formula, space group, method, result
Fe4YLa3O12, Pm, r2SCAN+U, La 5d orbital occupancy per atom 1.2; mean energy of the filled lanthanum 5d states measured from the valence band edge -2.99 eV; La 4f orbital occupancy per atom 0.2; mean energy of the filled lanthanum 4f states measured from the valence band edge -2.05 eV; Y 4d orbital occupancy per atom 1.1; mean energy of the filled yttrium 4d states measured from the valence band edge -2.94 eV
CoMnTiHf, P4mm, r²SCAN, Co 3d orbital occupancy per atom 7.8; centroid of the occupied Co 3d PDOS (EF = 0) -2.22 eV